Computed values

| Crystal | Symmetry | Method | net magnetic moment μ [μB per atom] |
|---|---|---|---|
| monoclinic NaMg2Al2SbTe4 | C2, No. 5 | r2SCAN+rVV10 | 0.00 |
| trigonal RbAl9Ti2O18 | P-3m1, No. 164 | r2SCAN meta-GGA | 0.00 |
| hexagonal NbC | P-6m2, No. 187 | r2SCAN meta-GGA | 0.29 |
| Cs11La13N2S23 | Pm | r2SCAN meta-GGA | 0.00 |
| monoclinic V2WCr2As4 | C2/m, No. 12 | DFT (PBEsol) | 0.00 |
| monoclinic La3CoC4 | C2/m, No. 12 | r2SCAN+rVV10 | 0.00 |
| triclinic Mg6Sn7O20 | P-1, No. 2 | r2SCAN meta-GGA | 0.00 |
| rhombohedral KZr3O2N2 | R3m, No. 160 | r2SCAN meta-GGA | 0.00 |